{"formula": "Br5CaLiRb2", "sg": "Cmc21", "xc": "r2SCAN+rVV10", "quadrupole coupling size (Ca) [MHz]": 1.49, "highest NQR line (Ca) [MHz]": 0.290}
{"formula": "Au4CaInY2", "sg": "R-3m", "xc": "DFT (r2SCAN)", "width of hyperbolic range [eV]": 0.00, "mean interband ε2 from 800 to 2500 nm": 46}
{"formula": "Br3Pb3Sb", "sg": "P21/m", "case": "121Sb nuclear gamma resonance (NGR) spectrum", "xc": "r2SCAN+rVV10", "isomer shift against InSb (Sb) [mm/s]": 0.28, "quadrupole coupling (Sb) [mm/s]": 1.73, "field gradient Vzz (Sb) [×10²¹ V/m²]": -3.96, "field gradient's asymmetry (Sb)": 0.41}
{"formula": "AgMnTi2", "sg": "P4/mmm", "xc": "DFT (r2SCAN)", "volume [Å³/atom]": 15.1}
{"formula": "C21H15BrO", "sg": "P-1", "xc": "r2SCAN+rVV10", "electrons per atom (filled shells, C 2p)": 2.8, "band centre from the valence band top (filled shells, C 2p) [eV]": -4.79, "electrons per atom (filled shells, H 1s)": 0.7, "band centre from the valence band top (filled shells, H 1s) [eV]": -5.89, "electrons per atom (filled shells, O 2p)": 4.3, "band centre from the valence band top (filled shells, O 2p) [eV]": -4.82}
{"formula": "PtRu5Sc6", "sg": "Cmmm", "xc": "DFT (r2SCAN)", "states at Fermi level with spin-orbit coupling [per eV per atom]": 0.54, "cohesive energy with spin-orbit coupling [eV/atom]": 5.71}
{"formula": "CeCs2O12Te3", "sg": "R-3m", "xc": "DFT (r2SCAN)", "nearest neighbours (Te–O) [Å]": 1.88, "nearest neighbours (Ce–O) [Å]": 2.22, "nearest neighbours (Cs–O) [Å]": 3.22}
{"formula": "Cl6Cs2LiMn", "sg": "C2/m", "xc": "r2SCAN+U+rVV10", "formation energy [eV/atom]": -1.92}